First-principles data

[a mean-field microkinetic model on rev-vdW-DF2 (worse than guessing on published processes)] thermal ALD of PtSi on Si-terminated PtSi(011) (axes b < a < c) from Pt(MeCp)(CH3)3, then SiH2I2, doses: 10 Pa for 2 s then 100 Pa for 10 s, with 5 s purges (remark: this model missed its lab check; growth from the precursor alone may be false; the model has no sink for the precursor's carbon, so any that stays limits growth; saturation is unsure, as dense layers rebuild the surface; no growth of PtSi, with solid C favoured; that may be false, as this functional puts deposition too far uphill; not yet steady): net Pt atom uptake per ALD cycle at 400 °C = 0.033 atoms/nm², net Si atom uptake per ALD cycle at 400 °C = 0.033 atoms/nm²